| Crystal | Space group | Functional | Result |
|---|---|---|---|
| V4NiAuC2 | P-6m2 | r²SCAN | average spin moment m_s per Ni site including the moments it induces 0.20 Bohr magnetons |
| Ac4O4Se3 | Amm2 | r2SCAN shifted to the HSE06 gap | calculated optical absorption onset relative to E_g 0.04 eV; direct absorption edge (α = 10 μm⁻¹) 2.41 eV; optical absorption coefficient for vertical transitions at a wavelength of 589 nm 0.00 per μm; ideal solar cell efficiency η (thickness L = 0.5 μm, direct absorption) 15.5 % |
| LaInSb2 | P4/mmm | r2SCAN+rVV10 | stiffness coefficient c11 75.8 GPa; stiffness coefficient c12 45.3 GPa; stiffness coefficient c13 53.1 GPa; stiffness coefficient c33 83.6 GPa; stiffness coefficient c44 34.3 GPa; stiffness coefficient c66 8.3 GPa |
| Sc4TiCu5 | P4/mmm | r²SCAN | PDOS(E_F) of scandium 3d orbitals per eV per atom of Sc 0.73; PDOS(E_F) of titanium 3d orbitals per eV per atom of Ti 1.12; PDOS(E_F) of copper 3d orbitals per eV per atom of Cu 0.10 |
| La2Pd3AuGe4 | P-4m2 | r²SCAN | modulus of elasticity in shear 41.7 GPa; Young modulus 111 GPa; Poisson's ratio 0.34; mass per unit volume 9.10 g cm⁻³; hydrostatic bulk modulus 114 GPa; universal anisotropy 0.51 |
| Ni2ZnAl2 | P4/mbm | r²SCAN | R(450 nm) 56 %; R(550 nm) 58 %; R(633 nm) 62 %; R(650 nm) 63 % |
| C11H9Br3Cu2N2O2 | P-1 | r2SCAN+rVV10 shifted to the HSE06 gap | RI at 589 nm (28° from the c axis) 1.70; refractive index at 589 nm for light polarized at 56° to a 1.93; refractive index at 589 nm for light polarized at 20° to b 1.96 |
| K3AuS13 | P2/c | r2SCAN+rVV10 | formation energy from the elements -0.48 eV atom⁻¹ |
| WO(AsO4) | C2/c | r2SCAN+U | calculated band gap 1.25 eV |
| YPt8 | I4/mmm | r²SCAN | ratio of absorption cross-section to particle volume for a small sphere suspended in water at wavelengths of 400 to 700 nm 16 μm²/μm³; ratio of absorption cross-section to particle volume for a small sphere suspended in water at wavelengths of 700 to 1350 nm 3.3 μm²/μm³ |
| KCu(SO4)2 | P-1 | r²SCAN | formation energy from the elements -1.40 eV atom⁻¹ |
| YCo2RuC | P4/mmm | r²SCAN | R(450 nm) 47 %; R(550 nm) 48 %; R(633 nm) 53 %; R(650 nm) 53 % |
| La4RhAgAu2 | R-3m | r²SCAN | average Bader volume of La 22.8 Å^3; average Bader volume of Rh 28.6 Å^3; average Bader volume of Ag 27.3 Å^3; average Bader volume of Au 30.4 Å^3 |
| YbBi2O4Br | P4/mmm | r²SCAN | modulus of elasticity in shear 43.0 GPa; Young modulus 109 GPa; Poisson's ratio 0.26; mass per unit volume 8.89 g cm⁻³; hydrostatic bulk modulus 67.8 GPa; universal anisotropy 1.5 |
| HfFe3Ge2 | P63/mmc | r²SCAN | modulus of elasticity in shear 55.5 GPa; Young modulus 147 GPa; Poisson's ratio 0.32; mass per unit volume 9.49 g cm⁻³; hydrostatic bulk modulus 136 GPa; universal anisotropy 1.2 |
| CoAs | P63/mmc | r²SCAN | ε_1 at 633 nm -4.0; optical dielectric constant (imaginary part, 633 nm) 14 |